According to r²SCAN, ordered B-for-Al substitution (1 per 8 Al sites) in AlN (space group P63mc) (wurtzite, charge-neutral Al7BN8 supercell, space group P3m1, uniaxial tension along [0001], other stress components relaxed) has a transverse strain (along [2-1-10], at 1% tensile strain) of -0.2 %, a transverse strain (along [2-1-10], at 2.5% tensile strain) of -0.4 %, a transverse strain (along [2-1-10], at 5% tensile strain) of -0.8 %, a transverse strain (along [2-1-10], at 6.2% tensile strain) of -1.0 %, a transverse strain (along [2-1-10], at 7.5% tensile strain) of -1.1 % and a transverse strain (along [2-1-10], at 8.1% tensile strain) of -1.2 %.

At the PBE0-D3(BJ)//ωB97X-D3(BJ) level, the EI fragmentation ZnH(SH) + e⁻ → [SH]⁺ + ZnH + 2e⁻ (gas phase) (remark: not checked against measurements) shows a thermochemical threshold energy at 0 K of 13.95 eV.

According to ωB97M-V//r2SCAN+rVV10, the reaction O-H* + Ru(EtCp)(dmpd) → O-Ru(EtCp)* + Hdmpd (first ligand exchange; dmpd = 2,4-dimethylpentadienyl) on hydroxylated α-Al2O3(0001), with 15.3 bridging OH per nm² (1.37 nm² cell) (remark: r2SCAN+rVV10 missed its lab check on barriers; a higher saddle may lie on the way; a lower path may exist; includes a rearrangement after desorption; the saddle covers only part of the step) has an overall barrier (largest rise from any state to a later one, desorption included) of 3.15 eV.

At the r²SCAN level, a Zn atom (bonded to 4 O; to 5 O without the defect; 3.02 Å from the defect) at an O vacancy holding two H (charge +2; as one H on metal and a hydroxyl; the missing O was bonded to 1 In and 3 Zn; nearest metals Zn at 1.9 Å, Zn at 1.9 Å, In at 2.4 Å, Zn at 2.5 Å and Zn at 3.0 Å) in amorphous In-Zn oxide (In:Zn = 1:3) (remark: not checked against measurements; a learned potential made the glass; without the cell's charged background, about 0.2 eV higher per unit of positive charge; with the core hole its sign may differ) shows an initial-state Zn 1s binding-energy shift (relative to its element's mean in the defect-free film) of -0.20 eV and an initial-state Zn 1s binding-energy shift (relative to the same atom without the defect) of 0.01 eV.

At the HSE level, one H substituting for O in amorphous In-Ga-Zn oxide (In:Ga:Zn = 3:1:2) (sample of 17 electron-trapping sites, Fermi energy at the conduction band edge) (remark: a learned potential made the glass; not checked against measurements) shows a share of sites whose stable charge is +1 of 100 %.

At the r2SCAN+rVV10 level, Gd–Sc co-doped polar o-phase ZrO2 (Pca2_1) with Gd on 6.25% and Sc on 6.25% of cation sites, compensated by vacancies on 3.12% of O sites (zero stress, one Zr28Gd2Sc2O62 SQS supercell, best unconstrained minimum-energy path found for switching 32 f.u.) (remark: a more distorted form of the stress-free polar phase is lower; 4f levels left out) shows a volume per cation site (at the transition state) of 34.24 Å³ and a calculated band gap (at the transition state) of 4.1 eV.

At the r2SCAN+rVV10 level, an N atom (in C4H12NSi; bonded to 2 C and Si; accepting an H bond from O) of the adsorbed product of the step O-H* + SiMe2(NMe2)2 → O-SiMe2(NMe2)* + HNMe2 on amorphous SiO2 with 4.1 OH groups/nm² (surface concentration Γ = 0.69 nm⁻²) (remark: one small patch, and a learned potential made the glass; the surface is metastable, as it has a lower form; the product may have lower forms) shows a bond length N-C of 1.47 Å, a bond length N-Si of 1.77 Å, a hydrogen-bond length from H to its acceptor (accepted from O) of 1.61 Å and a height above the adsorbate-free surface's top heavy atom of 0.4 Å.

At the r2SCAN+rVV10 level, one N2 molecule in fluorosilicate glass (SiOF) with 7% F (modelled as Si36F8O68) (at one cell's bottleneck, in a ring of 8 Si and 8 O atoms, centred 2.42 Å from the nearest atom of the undisturbed glass, closest contact N to O 2.73 Å, at the transition state) (remark: the glass is a bond-switching model) shows a Bader charge of the molecule of -0.01 e, a bond length in the molecule of 1.112 Å, a largest displacement of an atom of the glass of 0.36 Å and a strain energy of the glass of 0.20 eV.

According to LAK on r2SCAN geometries, a Zn atom (bonded to 4 O at 1.89 to 2.06 Å) in InGaZnO4 in a low-density amorphous state at 4.75 g/cm³ (defect-free quenched configuration #5) (remark: such values missed their lab check; a learned potential made the glass) has a quadrupole coupling C_Q of ⁶⁷Zn of 26.1 MHz.

At the r2SCAN+rVV10 level, a free-standing (011) slab of monoclinic (P21/c) ZrO2 with 8 cation layers (per face and per 38 Å² cell: 3 O exchanged, each for 2 F) (remark: not checked against measurements) shows a spacing between cation layers 1 and 2 (counted from the surface, mean of both faces) of 1.619 Å, a spacing between cation layers 2 and 3 (counted from the surface, mean of both faces) of 2.083 Å, a spacing between cation layers 3 and 4 (counted from the surface, mean of both faces) of 1.644 Å and a spacing between cation layers 4 and 5 (counted from the surface, mean of both faces) of 2.069 Å.

At the RPBE//r2SCAN+rVV10 level, the reaction SiH4(g) + Cl* → H* + SiH3Cl(g) (exchange with a surface group; the two bonds swap partners) at a surface Si atom on Si(001)-2x1:Cl containing one Ge atom in the subsurface position right below the reaction site (2.36 nm² simulation cell) (remark: not checked against measurements) shows an adsorption energy before reaction (negative if bound) of 0.08 eV, a reaction energy (from the separated reactants to the separated products) of -0.17 eV and a reaction energy (from the separated reactants to the adsorbed products, before desorption) of 0.86 eV.

At the r2SCAN ΔSCF level, an In atom (neighbours O at 2.13, 2.22, 2.30, 2.36, 2.36 and 2.54 Å; H at 1.95 Å; nearest metal Ga at 3.19 Å; 1.95 Å from the defect) at an O vacancy holding two H (charge 0; as two H on metals; the missing O was bonded to 1 In and 2 Ga; nearest metals Ga at 1.9 Å, Ga at 2.0 Å, In at 2.2 Å, In at 3.2 Å and Ga at 3.2 Å) in amorphous In-Ga mixed oxide with a molar In-to-Ga ratio of 1:1 (remark: not checked against measurements; a learned potential made the glass) shows a core-level In 3d binding-energy shift (relative to its element's mean in the defect-free film) of 0.25 eV.